Simulation summary

## RuO4 on Si(100)(2×1) with a single OH and a single H on each dimer, the OH groups aligned on one side of the row, 0.85 intact molecules per nm²
r2SCAN+rVV10 results
remark: the gap nearly closes, so it's sensitive to the cell and method; at best metastable, as a reacted form is lower in r2SCAN+rVV10; a bond of the surface opens
adsorbate charge state from Bader charge analysis (net charge, electron gain negative): -1.72 e
adsorption-induced vacuum level shift: 0.55 eV

## CH3CH* on Ru(10-15)
rev-vdW-DF2 results
sum of net atomic Bader charges over the adsorbate: -0.32 e
adsorption-induced work function shift Δφ for a surface area of 1.35 nm² per adsorbate: -0.18 eV
maximum harmonic vibrational wavenumber of the adsorbate: 2980 cm^-1

## MeOH adsorbed on bare anatase TiO2(101), 0.86 intact molecules per nm²
r2SCAN+rVV10 results
adsorbate charge state from Bader charge analysis (net charge, electron gain negative): 0.06 e
adsorption-induced vacuum level shift: -0.62 eV

## SiMe4 adsorbed on bare Ni(111), coverage 1.20 per nm², intact
r2SCAN+rVV10 results
adsorbate charge state from Bader charge analysis (net charge, electron gain negative): -0.03 e
ΔΦ: -0.54 eV
modulus of the adsorbate's Hirshfeld-projected spin magnetic moment: 0.00 μ_B

## Pt(111) with adsorbed SiOC(CH3)(CHC(CH3)(O))
rev-vdW-DF2 results
remark: some starts fell apart, so it may be short-lived
sum of net atomic Bader charges over the adsorbate: 1.15 e
adsorption-induced work function shift Δφ for a surface area of 1.29 nm² per adsorbate: -0.98 eV
maximum harmonic vibrational wavenumber of the adsorbate: 3057 cm^-1

## CH3CHCH3 adsorbed on the Si-terminated (112) surface of tetragonal WSi2
rev-vdW-DF2 results
sum of net atomic Bader charges over the adsorbate: -0.60 e
adsorption-induced work function shift Δφ for a surface area of 1.24 nm² per adsorbate: -0.22 eV
maximum harmonic vibrational wavenumber of the adsorbate: 2987 cm^-1

## TiCl4 on GaN(10-10) with every top Ga capped by one NH2 and every top N capped by one H, 1.01 intact molecules per nm²
r2SCAN+rVV10 results
adsorbate charge state from Bader charge analysis (net charge, electron gain negative): -0.24 e
adsorption-induced vacuum level shift: 1.83 eV

## cyclo[CH2CH2CH2CH2CH](ads) on TiN(100), N/Ti-terminated
rev-vdW-DF2 results
sum of net atomic Bader charges over the adsorbate: -0.54 e
adsorption-induced work function shift Δφ for a surface area of 1.07 nm² per adsorbate: 0.23 eV
maximum harmonic vibrational wavenumber of the adsorbate: 2985 cm^-1

## ring-C6 adsorbed on Mo(110), ring-C6: a ring of bare carbon atoms
rev-vdW-DF2 results
sum of net atomic Bader charges over the adsorbate: -2.86 e
adsorption-induced work function shift Δφ for a surface area of 1.12 nm² per adsorbate: 0.02 eV
maximum harmonic vibrational wavenumber of the adsorbate: 1103 cm^-1

## hydrogen atom adsorbed on the clean (100) facet of TiC, surface concentration 0.82E14 cm-2
r2SCAN+rVV10 results
adsorbate charge state from Bader charge analysis (net charge, electron gain negative): 0.00 e
ΔΦ: -0.23 eV
modulus of the adsorbate's Hirshfeld-projected spin magnetic moment: 0.00 μ_B

## Ir(CH2CHCH2)2 adsorbed on the Ir(111) surface precovered with 3.7 × 10^14 CH3C/cm², 1.61 nm² surface supercell
rev-vdW-DF2 results
sum of net atomic Bader charges over the adsorbate: 0.04 e
Δφ on adsorption: -0.41 eV
maximum harmonic vibrational wavenumber of the adsorbate: 3091 cm^-1

## CCHCHCCHC* on Rh(111)
rev-vdW-DF2 results
sum of net atomic Bader charges over the adsorbate: -0.79 e
adsorption-induced work function shift Δφ for a surface area of 1.01 nm² per adsorbate: -0.70 eV
maximum harmonic vibrational wavenumber of the adsorbate: 3061 cm^-1